Simulation summary

With r2SCAN meta-GGA, we obtain for Sc4P3Se [Pm-3m] a formation enthalpy of -1.8 eV/atom.

With DFT (PBEsol), we obtain for Sn3CdZn2O6 [P3m1] a formation enthalpy of -1.1 eV/atom.